Calculated properties

* monoclinic Sr2La2Ag2Se3S3 (Cm, monoclinic): HSE06 (remark: doubtful: it includes the strain energy of another functional's geometry) mixing enthalpy with respect to C2/m SrLaAgSe3 and C2/m SrLaAgS3 17.96 meV atom⁻¹